Simulation summary

Calculations on an O vacancy near the interface of HfO2/SiO2 on Si(001) (model 2) (0.1 Å into the amorphous SiO2 from interface 3, the second interface of SiO2 with HfO2, at a site bonded to 1 Hf + 1 Si) with hybrid DFT (HSE06) (remark: one site in one model) yield a total spin magnetisation in charge state 0 of 0.00 Bohr magnetons and a shortest Si-Hf distance across the vacancy in charge state 0 of 3.00 Å.
Calculations on the reaction AlHI2* → AlI2* + H* on Al/Cu-terminated θ-CuAl2(101) with r2SCAN+rVV10//rev-vdW-DF2 (remark: the same calculation in rev-vdW-DF2 missed its lab check) yield an E_TS − E_IS, with the adsorbed reactant as initial state of 0.27 eV and an energy of the activated complex relative to the reactant in the gas phase of -1.76 eV.
With DFT (r2SCAN), we obtain for interstitial W next to a vacancy of Co in CoSi2 (Fm-3m) (in a hole beside the vacant site) (remark: not checked against measurements) a formation energy relative to that of off-center W on Co's site of -0.31 eV, a relative formation energy of W (most stable site = 0) under extreme Co-rich conditions, at which a native defect forms at no energy cost of 1.48 eV, a relative formation energy of W (most stable site = 0) under extreme Si-rich conditions, at which a native defect forms at no energy cost of 0.39 eV and a defect formation energy relative to the lowest-energy W site, with chemical potentials halfway between their extremes of 0.86 eV.
With DFT-PBEsol, we obtain for the band of the bend of OH bonded to Hf (mixed with the torsion of OH bonded to Si; one mode per cell) at the reacting site before the step O-H* + O-Hf(OH)3* → (O)2Hf(OH)2* + H2O (earlier: HfCl4 binds at O-H and loses Cl as HCl, then H2O replaces the grafted group's Cl with OH, releasing HCl (three times)) on amorphous SiO2 surface model (OH coverage = 4.1 nm⁻²) (1.5 nm² cell) (remark: such values missed their lab check in r2SCAN+rVV10; one small patch, and a learned potential made the glass; less sure, as it couples to atoms that were held) a harmonic vibrational frequency of 648 1/cm.
With rev-vdW-DF2, we obtain for the reaction Ti(CH3)2Cp2* → Ti(CH3)Cp2* + CH3* on Si-terminated C54-TiSi2(111) precovered with 5.5 I per nm² (1.82 nm² cell) (remark: this method missed its lab check on clean surfaces' barriers; any barrier to entering the layer is left out; no saddle, and the path may rise further) a maximum energy along the proposed reaction path, relative to the gas-phase reactant of -0.41 eV.
Calculations on a single Si adatom on Ag(110) with DFT-PBEsol (remark: not checked against measurements) yield an adatom adsorption energy, E_ads = E(slab+atom) − E(slab) − E(atom) of -4.623 eV.
Calculations on a Zn atom (bonded to 4 O; 2.66 Å from the defect) at interstitial H (charge -1; as H on metal; nearest metals Zn at 1.7 Å, Zn at 1.7 Å, Zn at 2.6 Å, Zn at 2.7 Å and Zn at 3.0 Å) in a-InGaZnO (In:Ga:Zn = 2:1:3) with HSE06 on r2SCAN geometries (remark: such values missed their lab check; a learned potential made the glass; usually not the lowest form at this charge; includes a lasting rearrangement of the glass) yield a C_Q(⁶⁷Zn) of 30.6 MHz.
With ωB97X-D3(BJ), we obtain for TS(Ru(CH2CHCHCH2)(CO)2 + CH3OH → RuH(CH2CHCHCH2)(CH3O)(CO)2, gas-phase oxidative addition) (singlet path) a modulus of the imaginary frequency ω‡ of 1093 1/cm and a Σq_Hirshfeld (atoms of reactant 1) of 0.23 e.